Calculated properties

Q: What does HSE06 give for spinel Y2CdSe4 in Fd-3m?
A: The calculated direct band gap is 1.48 eV and the bandgap calculated with spin–orbit coupling (SOC) is 1.33 eV.

Task: estimate the PBEsol result for AlBe3CuO5 in P63mc, hexagonal.
Answer: calculated direct band gap 2.36 eV

Q: What does HSE06 give for BNO3SnTi in P3, trigonal?
A: The calculated direct band gap is 2.96 eV and the bandgap calculated with spin–orbit coupling (SOC) is 2.49 eV.

In experiments on CdIn2Te4 (I-4), the smallest direct gap is 1.25 eV.
Task: estimate the HSE06 result for defect chalcopyrite CdIn2Te4.
Answer: calculated direct band gap 1.67 eV

Task: estimate the HSE06 result for CsScO2 in P63/mmc.
Answer: calculated direct band gap 4.39 eV, bandgap calculated with spin–orbit coupling (SOC) 3.79 eV, ρ_calc 5.44 g/cm3 and decomposition energy ΔE_d (compound minus competing phases) 145 meV per atom

Q: What does HSE06 give for HfN2TeTh in I-4m2, tetragonal?
A: The calculated direct band gap is 2.28 eV.

Task: estimate the HSE06 result for CoCrNbNiO6 in R-3, rhombohedral.
Answer: calculated direct band gap 3.51 eV and bandgap calculated with spin–orbit coupling (SOC) 3.50 eV

Q: What does HSE06 give for NaLiHgSiS4 in I-4?
A: The calculated direct band gap is 3.53 eV and the bandgap calculated with spin–orbit coupling (SOC) is 3.27 eV.

Q: What does HSE06 give for Ru2O5 in P42/mnm?
A: The calculated direct band gap is 1.57 eV.

Task: estimate the HSE06 result for BiMgO6Ta in P42nm, tetragonal.
Answer: calculated direct band gap 2.68 eV

Task: estimate the HSE06 result for BCsP4Si3 in P21/m, monoclinic.
Answer: calculated direct band gap 2.22 eV and bandgap calculated with spin–orbit coupling (SOC) 2.16 eV

Task: estimate the HSE06 result for In3O12Tl3W in R3, rhombohedral.
Answer: calculated direct band gap 2.36 eV